Calculated properties

r2SCAN+rVV10 gives trigonal Al2Te2S (#164) a formation energy per atom of -0.64 eV/atom.
HSE06+D3 predicts that orthorhombic TlGaO4H2 (#62) has a formation energy per atom of -1.23 eV/atom.
r²SCAN gives monoclinic Lu2Si4CN6 (#14) a formation energy per atom of -1.39 eV/atom.
r²SCAN predicts that CaCuI (P-3m1) has a formation energy per atom of -0.88 eV/atom.
rev-vdW-DF2 gives orthorhombic AgTe (#59) a formation energy per atom of 0.00 eV/atom.
r²SCAN predicts that BiNb11Te16 (Pm) has a formation energy per atom of -0.47 eV/atom.
r²SCAN predicts that trigonal GaSc7N7 (#156) has a formation energy per atom of -1.92 eV/atom.
r2SCAN+U gives orthorhombic Mo3Ni2Cu2O12 (#62) a formation energy per atom of -1.57 eV/atom.